DFT results

Na3Mg4Y (P4/mmm) by GGA-PBEsol → crystal density 1.912 g/cm³, ⟨d<sub>NN</sub>⟩ 3.304 angstrom, unit-cell edge length a 3.304 angstrom, c-axis length 20.29 angstrom, average Na-site bond length (14 nearest neighbors) 3.604 angstrom
NaRuO<sub>3</sub> (No. 14) by GGA-PBEsol → crystal density 3.266 g/cm³, ⟨d<sub>NN</sub>⟩ 1.881 angstrom, unit-cell edge length a 6.258 angstrom, b-axis lattice constant 5.513 angstrom, c-axis length 11.22 angstrom, lattice angle β of the conventional cell 115.4 degrees
CsGaCl<sub>3</sub> (No. 221), started as P1 by r2SCAN meta-GGA → crystal density 3.767 g/cm³, ⟨d<sub>NN</sub>⟩ 2.786 angstrom, unit-cell edge length a 5.145 angstrom, minimum distance from Ga to any other atom 2.573 angstrom
Pd<sub>4</sub>AgAu<sub>2</sub> (No. 12) by r2SCAN meta-GGA → crystal density 13.75 g/cm³, ⟨d<sub>NN</sub>⟩ 2.802 angstrom, unit-cell edge length a 4.896 angstrom, b-axis lattice constant 19.89 angstrom, c-axis length 4.893 angstrom, lattice angle β of the conventional cell 109.9 degrees
CoAuAgSn2 (P3m1), spins alternating (10-10) planes by GGA-PBEsol → crystal density 10.74 g/cm³, ⟨d<sub>NN</sub>⟩ 2.666 angstrom
Na<sub>6</sub>CuS<sub>4</sub> (No. 186) by r2SCAN meta-GGA → crystal density 2.388 g/cm³, ⟨d<sub>NN</sub>⟩ 2.576 angstrom, unit-cell edge length a 8.897 angstrom, c-axis length 6.689 angstrom, average Cu-site bond length (4 nearest neighbors) 2.325 angstrom
Sn<sub>3</sub>SeTe<sub>2</sub> (No. 164), P-3m1 order with 17% unlike pairs by GGA-PBEsol → crystal density 6.539 g/cm³, ⟨d<sub>NN</sub>⟩ 3.069 angstrom, unit-cell edge length a 4.354 angstrom, c-axis length 21.35 angstrom
RuBi<sub>4</sub>Cl<sub>2</sub> (No. 87) by HSE06+D3 → crystal density 7.843 g/cm³, ⟨d<sub>NN</sub>⟩ 2.807 angstrom, unit-cell edge length a 11.25 angstrom, c-axis length 6.745 angstrom, average Cl-site bond length (2 nearest neighbors) 2.827 angstrom
Hf<sub>4</sub>CO (No. 47) by r2SCAN meta-GGA → crystal density 13.01 g/cm³, ⟨d<sub>NN</sub>⟩ 2.231 angstrom, unit-cell edge length a 6.572 angstrom, b-axis lattice constant 7.588 angstrom, c-axis length 7.595 angstrom
Mo<sub>4</sub>Cr<sub>3</sub>WMn<sub>4</sub>Mg<sub>4</sub> (No. 215) by GGA-PBEsol (remark: doubtful) → crystal density 7.696 g/cm³, ⟨d<sub>NN</sub>⟩ 2.613 angstrom, unit-cell edge length a 6.078 angstrom, average Mg-site bond length (14 nearest neighbors) 2.807 angstrom
In<sub>2</sub>AlNSb<sub>2</sub> (No. 22) by GGA-PBEsol → crystal density 6.691 g/cm³, ⟨d<sub>NN</sub>⟩ 2.504 angstrom, unit-cell edge length a 3.351 angstrom, b-axis lattice constant 6.794 angstrom, c-axis length 22.42 angstrom, average N-site bond length (4 nearest neighbors) 2.301 angstrom
Co<sub>6</sub>TaSi<sub>4</sub> (No. 187) by GGA-PBEsol → crystal density 8.620 g/cm³, ⟨d<sub>NN</sub>⟩ 2.261 angstrom, unit-cell edge length a 6.422 angstrom, c-axis length 3.489 angstrom, average Ta-site bond length (12 nearest neighbors) 2.806 angstrom
In2LaPt (Cmcm) by r2SCAN meta-GGA → crystal density 9.848 g/cm³, ⟨d<sub>NN</sub>⟩ 2.878 angstrom, unit-cell edge length a 4.613 angstrom, b-axis lattice constant 10.91 angstrom, c-axis length 7.555 angstrom, average In-site bond length (12 nearest neighbors) 3.233 angstrom
NaAgIn<sub>2</sub>Se<sub>4</sub> (No. 42) by GGA-PBEsol → crystal density 4.911 g/cm³, ⟨d<sub>NN</sub>⟩ 2.632 angstrom
NbV<sub>4</sub>Rh (No. 216) by r2SCAN meta-GGA → crystal density 7.775 g/cm³, ⟨d<sub>NN</sub>⟩ 2.608 angstrom, unit-cell edge length a 6.989 angstrom, average Rh-site bond length (16 nearest neighbors) 2.930 angstrom
Ag2PbSiO4 (I-4) by r2SCAN meta-GGA → crystal density 7.413 g/cm³, ⟨d<sub>NN</sub>⟩ 1.937 angstrom, unit-cell edge length a 6.165 angstrom, c-axis length 6.071 angstrom, average Pb-site bond length (4 nearest neighbors) 2.461 angstrom
Sc<sub>6</sub>HfGeN (No. 216) by GGA-PBEsol → crystal density 5.081 g/cm³, ⟨d<sub>NN</sub>⟩ 2.381 angstrom, unit-cell edge length a 8.876 angstrom, average Hf-site bond length (12 nearest neighbors) 3.139 angstrom
Nb<sub>2</sub>Rh<sub>2</sub>GaBi (No. 122) by HSE06 hybrid DFT → crystal density 9.831 g/cm³, ⟨d<sub>NN</sub>⟩ 2.576 angstrom, unit-cell edge length a 6.102 angstrom, c-axis length 12.16 angstrom, average Rh-site bond length (8 nearest neighbors) 2.640 angstrom
Ag<sub>2</sub>PtCu<sub>4</sub>Al<sub>3</sub> (No. 156) by r2SCAN meta-GGA → crystal density 7.856 g/cm³, ⟨d<sub>NN</sub>⟩ 2.461 angstrom, unit-cell edge length a 4.224 angstrom, c-axis length 10.20 angstrom, average first-shell bond length around the Ag site 2.765 angstrom
Rb<sub>2</sub>SI<sub>4</sub> (No. 139) by HSE06 hybrid DFT → crystal density 3.528 g/cm³, ⟨d<sub>NN</sub>⟩ 3.021 angstrom, unit-cell edge length a 8.237 angstrom, c-axis length 9.859 angstrom, average first-shell bond length around the I site 2.700 angstrom
Cr<sub>3</sub>NbHf<sub>2</sub>N<sub>6</sub> (No. 156) by GGA-PBEsol → crystal density 9.741 g/cm³, ⟨d<sub>NN</sub>⟩ 2.115 angstrom, unit-cell edge length a 3.074 angstrom, c-axis length 14.37 angstrom, average Hf-site bond length (6 nearest neighbors) 2.193 angstrom
In<sub>3</sub>GaTeSe<sub>3</sub> (No. 8) by rev-vdW-DF2 → crystal density 5.388 g/cm³, ⟨d<sub>NN</sub>⟩ 2.679 angstrom
Nb<sub>2</sub>MoRu (No. 123) by r2SCAN meta-GGA → crystal density 9.785 g/cm³, ⟨d<sub>NN</sub>⟩ 2.758 angstrom, unit-cell edge length a 3.192 angstrom, c-axis length 6.374 angstrom, average Ru-site bond length (14 nearest neighbors) 2.952 angstrom
Hg<sub>3</sub>SeTe<sub>2</sub> (No. 8), Cm order by r2SCAN meta-GGA → crystal density 7.720 g/cm³, ⟨d<sub>NN</sub>⟩ 2.748 angstrom, unit-cell edge length a 7.896 angstrom, b-axis lattice constant 13.69 angstrom, c-axis length 7.899 angstrom, lattice angle β of the conventional cell 109.4 degrees